Simulation summary

* GaN, Mn(Ga)–Cd(Ga) complex, charge +1, spin 1, about Cs symmetry, nucleus: Ga with 4 N at 1.92 to 2.03 Å, 3.2 Å from the atom with the most spin, mean of 2 alike: DD-PBE0 on HSE06 geometries quadrupole coupling eQVzz/h of ⁶⁹Ga 25.6 MHz, net spin on the atom (in its Voronoi cell) 0.008 electrons